a monoclinic Mg17GaAl11(110) slab (Cm) was studied in r2SCAN (remark: on the Mg2GaAl side of (110), next to Mg), where its r²SCAN barrier height ΔE‡ for dissociating adsorbed NH3 equals 1.34 eV, its dissociative adsorption barrier of gas-phase NH3 (r2SCAN) equals 0.42 eV, its r2SCAN energy of NH3 fragments coadsorbed on neighboring sites equals -1.41 eV and its TS energy for NH3 bond scission calculated with the r2SCAN meta-GGA equals 0.424 eV.
Within r2SCAN, a hexagonal AgCuGa2O4(11-20) slab (P-6m2) (remark: on (11−20), N next to Ga, H to O) is found to have a r²SCAN barrier height ΔE‡ for dissociating adsorbed NH3 of 0.47 eV and a TS energy for NH3 bond scission calculated with the r2SCAN meta-GGA of -0.699 eV.
a monoclinic Tb3Dy2S6(10-1) slab (C2/m) was studied in r2SCAN (remark: on (10−1), next to Tb), where its r²SCAN barrier height ΔE‡ for dissociating adsorbed NH3 equals 1.93 eV, its dissociative adsorption barrier of gas-phase NH3 (r2SCAN) equals 0.95 eV, its r2SCAN energy of NH3 fragments coadsorbed on neighboring sites equals -0.40 eV and its TS energy for NH3 bond scission calculated with the r2SCAN meta-GGA equals 0.946 eV.
an orthorhombic Hf2ZrAs(130) slab (Cmcm) was studied in r2SCAN (remark: on (130), next to Hf), where its r²SCAN barrier height ΔE‡ for dissociating adsorbed NH3 equals 0.71 eV and its TS energy for NH3 bond scission calculated with the r2SCAN meta-GGA equals -0.602 eV.